First-principles data

amorphous In-Zn oxide (In:Zn = 2:1), O atom (bonded to 4 In at 2.12 to 2.27 Å), defect-free, quenched sample 2 by LAK on r²SCAN geometries (remark: such values missed their lab check; a learned potential made the glass) → electric quadrupole coupling constant C_Q of the O-17 nucleus 1.61 MHz
low-density a-InGaZnO4 (ρ = 4.75 g/cm³), O atom (of a hydroxyl; neighbours In at 2.08 Å (which has 4 O), In at 2.18 Å (6 O); H at 0.977 Å; 0.98 Å from the defect) at interstitial H (charge -1; as a hydroxyl; nearest metals In at 2.6 Å, Zn at 2.7 Å, In at 2.7 Å, Ga at 3.0 Å and Ga at 3.1 Å) by DFT-r2SCAN (remark: such values missed their lab check; a learned potential made the glass; metals trap two of the electrons, and in HSE06 such forms are almost never as stable as charge +1; the sign means little, as η is near 1) → electric quadrupole coupling constant C_Q of the O-17 nucleus -5.98 MHz, electric-field-gradient (EFG) asymmetry η 0.96
atomic H adsorbed on Ru(0001) precovered with 1.9 PhEt per nm², 1.59 nm² cell, PhEt: ethylbenzene by rev-vdW-DF2 (remark: this method missed its lab check on clean surfaces) → E_f [reference species: H2(g)] -0.54 eV
α-Al2O3 (R-3c), Ag on Al's site, charge -2, Ag relaxed off the site, no free-carrier scattering, 1e20 defects/cm³ by HSE06 (partly with r²SCAN force constants) + T-matrix and Boltzmann transport (remark: the same calculation in r2SCAN missed its lab check on dopants that give free carriers; the defect's scattering is probably a little low) → average phonon-defect relaxation rate 1/τ at 2 THz, force-constant change only 1.2 ns⁻¹, average phonon-defect relaxation rate 1/τ at 3 THz, force-constant change only 6.0 ns⁻¹, average phonon-defect relaxation rate 1/τ at 4 THz, force-constant change only 26 ns⁻¹, average phonon-defect relaxation rate 1/τ at 6 THz, force-constant change only 150 ns⁻¹, average phonon-defect relaxation rate 1/τ at 8 THz, force-constant change only 190 ns⁻¹, average phonon-defect relaxation rate 1/τ at 12 THz, force-constant change only 220 ns⁻¹
4H-silicon carbide (P6_3mc), complex formed by a C self-interstitial and interstitial H, 4H polytype, charge 0, spin 1/2, about Cs symmetry, nucleus: C with 4 Si at 1.85 to 1.91 Å, 2.75 Å from the atom with the most spin, mean of 2 alike by PBEsol on HSE06 geometries → isotropic ¹³C hyperfine coupling constant 30.2 MHz, ¹³C anisotropic hyperfine parameter b (A∥ = a + 2b) 3.02 MHz, spin-up minus spin-down electron count in the atom's Voronoi cell 0.032 electrons
P diffusion along the Σ9 (221)[1-10] STGB in fcc Cu by RPBE (remark: the same calculation in r2SCAN missed its lab check) → ΔE_seg (reference: most stable solute site in bulk Cu, negative = segregation favored) -0.51 eV
nickel monoaluminide (Pm-3m), (3 -1 1) face, unreconstructed, vicinal to Al-ended (100), third lowest-energy edge termination in PBEsol at midway chemical potentials, whose least coordinated atom is Al with 4 neighbours, with 1 more Al atom per period than the crystal and its terraces would have by RPBE on rescaled PBEsol geometries (remark: not checked against measurements) → surface energy (chemical potentials midway between the pure elements' limits) 2.4 J m-2
zinc-blende GaAs (F-43m), interstitial As, in its lowest form at each charge by DFT-r2SCAN → trap level Et − Ev (+1/0) 0.68 eV, ∂(ε(+1/0) − E_VBM)/∂P -26 meV/GPa, d[EC − ε(+1/0)]/dP 137 meV/GPa
gas-phase dissociative electron attachment e⁻ + AlMe3(AsH3) → AlMe2(AsH3)⁻ + CH3 by B2GP-PLYP-D3(BJ)//ωB97X-D3(BJ) (remark: not checked against measurements) → thermodynamic threshold (T = 0 K) 2.84 eV
Ta on the Ti site at the (011) twin boundary in C54 TiSi2, most stable site, one solute atom per 1.13 nm², with a the shortest axis and c the longest by DFT-r2SCAN → distance from the Ta solute to the nearest Si atom 2.52 Å, distance from the Ta solute to the nearest Ti atom 3.18 Å, q_Bader of the Ta solute 0.87 e, Voronoi cell volume of the Ta solute 14.3 Å³
ε-dititanium nitride by r²SCAN + spin-orbit coupling (remark: not checked against measurements) → product of bulk resistivity and electron mean free path for current along a, with constant mean free path 20.6 ×10⁻¹⁶ Ω m², (ρ₀λ)_c, constant mean free path 7.39 ×10⁻¹⁶ Ω m², direction-averaged ρ₀λ product (constant mean free path approximation) 12.9 ×10⁻¹⁶ Ω m²
an isolated pair of neutral P and K atoms, lowest electronic state found, spin-unrestricted by scalar-relativistic CCSD(T) (remark: less sure, as one determinant describes the pair poorly; unlike r2SCAN's) → net unpaired electron count at an internuclear distance of 0.15 Å 0.00, net unpaired electron count at an internuclear distance of 0.2 Å 0.00